Mo₃V₂Nb₄ in P3̄m1, no. 164, (101̄0) surface, 7.8 Å film by DFT (LDA) => work function φ 3.64 eV
NiNbSi in Pnma, no. 62, (001) surface, 7.0 Å film by SG4 => work function φ 4.09 eV
Mo₃Ti, (010)-cut slab, about 9 Å thick ({110} on the underlying cubic axes), with Nb for the outermost Ti by HSE12s+SOC => work function φ 4.59 eV
Ru₂BaBP in I4mm, no. 107, (100) surface, 6.0 Å film by DFT (PBEsol) => work function φ 3.77 eV
indium in P4₁32, no. 213, (001) surface, 4.0 Å film by r²SCAN+rVV10 => work function φ 4.22 eV; vs measured: In (I4/mmm): work function = 4.2 eV
La2NiPtO6 in P21/c, (010) surface, 8.5 Å film by DFT (PBEsol) (remark: doubtful) => work function φ 4.99 eV
Hf6PtP2 in P-62m, (10-10) surface, 19.0 Å film by DFT (PBEsol) => work function φ 3.93 eV
ZnV₂N in R3̄m, no. 166, (112̄0) surface, 7.1 Å film by DFT (r2SCAN) => work function φ 3.75 eV
Ag₂BaGe₂ in I4/mmm, no. 139, (100) surface, 9.1 Å film by PBEsol+D3(BJ) => work function φ 3.68 eV
NiCoFeMn in P3m1, no. 156, (112̄0) surface, 4.9 Å film by DFT (PBEsol) (remark: doubtful: the cells may differ in a second way, such as a distortion that only some of them made, so their differences needn't come from the stated change) => work function φ 4.18 eV
AlGaIrCa in R3m, no. 160, (112̄0) surface, 4.3 Å film by hybrid DFT (HSE06) => work function φ 3.05 eV
Ti4Mo in I4/m, (100) surface, 10.7 Å film by DFT (PBEsol) => work function φ 3.81 eV